DFT results

Task: estimate the DFT-r2SCAN result for CdCu2GeSTe3 (Cm, monoclinic).
Answer: mass per unit volume 5.76 g/cc, energy above the convex hull of competing phases 35 meV atom⁻¹ and cohesive energy (E_coh) 3.09 eV atom⁻¹

Q: What does DFT-r2SCAN give for Ca4O32RhV8Zr3 (I-42m, tetragonal)?
A: The mass per unit volume is 4.00 g/cc, the energy above the convex hull of competing phases is 85 meV atom⁻¹ and the cohesive energy (E_coh) is 6.12 eV atom⁻¹.

Task: estimate the DFT-r2SCAN result for In3Ir (Pnma, orthorhombic).
Answer: mass per unit volume 10.66 g/cc, energy above the convex hull of competing phases -24 meV atom⁻¹, cohesive energy (E_coh) 3.85 eV atom⁻¹ and total DOS at the Fermi energy 0.37 per eV per atom

Q: What does DFT-r2SCAN give for BiPSc2 (P63/mmc, hexagonal)?
A: The mass per unit volume is 6.05 g/cc, the energy above the convex hull of competing phases is 31 meV atom⁻¹, the cohesive energy (E_coh) is 4.67 eV atom⁻¹ and the total DOS at the Fermi energy is 0.44 per eV per atom.

Task: estimate the DFT-r2SCAN result for AlAsCdSe (Pca21, orthorhombic).
Answer: mass per unit volume 4.79 g/cc, energy above the convex hull of competing phases 1 meV atom⁻¹ and cohesive energy (E_coh) 3.21 eV atom⁻¹

Q: What does DFT-r2SCAN give for AlHf2NZr (Cmcm, orthorhombic)?
A: The mass per unit volume is 9.63 g/cc, the energy above the convex hull of competing phases is 1 meV atom⁻¹, the cohesive energy (E_coh) is 6.46 eV atom⁻¹ and the total DOS at the Fermi energy is 0.47 per eV per atom.

Q: What does DFT-HSE06 give for AgBa3Cr4O32P8 (P1, triclinic)?
A: The mass per unit volume is 3.80 g/cc and the energy above the convex hull of competing phases is 68 meV atom⁻¹.

In experiments on La2O7Ti2 (monoclinic layered perovskite, P21), the density is 5.78 g/cm³ (theoretical density from unit cell).
Task: estimate the DFT-r2SCAN result for orthorhombic La2O7Ti2 (Cmc21, orthorhombic).
Answer: mass per unit volume 5.78 g/cc, energy above the convex hull of competing phases 7 meV atom⁻¹ and cohesive energy (E_coh) 7.01 eV atom⁻¹

Task: estimate the DFT-r2SCAN result for CaNb8O14 (Pbam, orthorhombic).
Answer: mass per unit volume 5.98 g/cc, energy above the convex hull of competing phases 10 meV atom⁻¹ and cohesive energy (E_coh) 6.80 eV atom⁻¹

Q: What does DFT-r2SCAN give for P3YZn3 (Cmcm, orthorhombic)?
A: The mass per unit volume is 4.65 g/cc and the cohesive energy (E_coh) is 3.42 eV atom⁻¹.

Q: What does DFT-r2SCAN give for Ge2Pt2Th (P4/nmm, tetragonal)?
A: The mass per unit volume is 13.38 g/cc, the energy above the convex hull of competing phases is -59 meV atom⁻¹, the cohesive energy (E_coh) is 6.00 eV atom⁻¹ and the total DOS at the Fermi energy is 0.34 per eV per atom.

Task: estimate the DFT-r2SCAN result for Ir2La5 (C2/c, monoclinic).
Answer: mass per unit volume 8.36 g/cc, energy above the convex hull of competing phases -2 meV atom⁻¹, cohesive energy (E_coh) 5.45 eV atom⁻¹ and total DOS at the Fermi energy 1.02 per eV per atom

Task: estimate the DFT-HSE06 result for Al7GaLa8O24 (Pm-3m, cubic).
Answer: mass per unit volume 6.70 g/cc and energy above the convex hull of competing phases 13 meV atom⁻¹

Task: estimate the r2SCAN+rVV10 result for BaCaSn (Pnma).
Answer: mass per unit volume 4.37 g/cc, energy above the convex hull of competing phases -58 meV atom⁻¹ and cohesive energy (E_coh) 3.48 eV atom⁻¹

Task: estimate the DFT-r2SCAN result for Y11Al20MoO48 (F222).
Answer: mass per unit volume 4.61 g/cc, energy above the convex hull of competing phases 27 meV atom⁻¹ and cohesive energy (E_coh) 6.72 eV atom⁻¹

Q: What does DFT-r2SCAN give for Ni3Sn-type MoRh3?
A: The mass per unit volume is 12.00 g/cc, the energy above the convex hull of competing phases is -45 meV atom⁻¹, the cohesive energy (E_coh) is 5.75 eV atom⁻¹ and the total DOS at the Fermi energy is 0.84 per eV per atom.

Q: What does DFT-r2SCAN give for Cd4SeTe3 (Pmm2, orthorhombic)?
A: The mass per unit volume is 5.65 g/cc, the energy above the convex hull of competing phases is 8 meV atom⁻¹ and the cohesive energy (E_coh) is 2.31 eV atom⁻¹.

Task: estimate the DFT-r2SCAN result for Ba6Pd2O (C2/c).
Answer: mass per unit volume 4.32 g/cc, energy above the convex hull of competing phases 49 meV atom⁻¹, cohesive energy (E_coh) 3.46 eV atom⁻¹ and total DOS at the Fermi energy 0.67 per eV per atom

In the lab, As4Ba4Ge (P-43n) shows a density of 5.04 g/cm³ (single crystal, measured density).
Task: estimate the r2SCAN+rVV10 result for As4Ba4Ge (P-43n, cubic).
Answer: mass per unit volume 5.09 g/cc, energy above the convex hull of competing phases -13 meV atom⁻¹ and cohesive energy (E_coh) 4.01 eV atom⁻¹

Q: What does DFT-r2SCAN give for B12OPrRb (Imm2, orthorhombic) (no spin)?
A: The mass per unit volume is 3.79 g/cc and the total DOS at the Fermi energy is 0.022 per eV per atom.

Task: estimate the r2SCAN+U result for MnO7P2Sr (P21/c, monoclinic).
Answer: mass per unit volume 3.62 g/cc and energy above the convex hull of competing phases -7 meV atom⁻¹

Task: estimate the DFT-r2SCAN result for Ta6Nb5Rh (Immm).
Answer: mass per unit volume 13.04 g/cc, energy above the convex hull of competing phases 19 meV atom⁻¹, cohesive energy (E_coh) 7.19 eV atom⁻¹ and total DOS at the Fermi energy 0.93 per eV per atom

Q: What does DFT-r2SCAN give for B4Rh6Sr (P6/mmm, hexagonal)?
A: The mass per unit volume is 8.04 g/cc, the energy above the convex hull of competing phases is 57 meV atom⁻¹, the cohesive energy (E_coh) is 5.85 eV atom⁻¹ and the total DOS at the Fermi energy is 0.28 per eV per atom.

Task: estimate the r2SCAN+rVV10 result for In2Mg2Se5 (P-3m1, trigonal).
Answer: mass per unit volume 4.86 g/cc, energy above the convex hull of competing phases 11 meV atom⁻¹ and cohesive energy (E_coh) 3.52 eV atom⁻¹